{"formula": "NiSi(010) (clean surface, Pnma indexing, b = shortest axis)", "case": "surface Ni atom (bonded to 4 Si, and to Cl of the adsorbate; 0.1 Å above the adsorbate-free surface's top heavy atom) beside reacted Si2Cl6 (split into Cl4Si2 (on Ni and Si) and 2 × Cl (on Si)), coverage 0.89 per nm²", "xc": "r²SCAN+rVV10", "remark": "the thin slab distorts; the surface is metastable, as it has a lower form; other products may be lower", "minimum Ni–Si bond length [Å]": 2.23, "largest bond length d(Ni–Si) [Å]": 2.35, "r(Ni_surf–Cl_ads) [Å]": 2.54}